Computed values

tetragonal Pt$_6$InSb (#123) by SCAN+rVV10 (remark: doubtful: it includes the strain energy of another functional's geometry) → formation energy -0.29 eV/atom
triclinic C$_6$H$_2$B$_2$Cl$_2$O$_4$ (#2) by HSE06+D3(BJ) → theoretical smallest direct gap 4.584 eV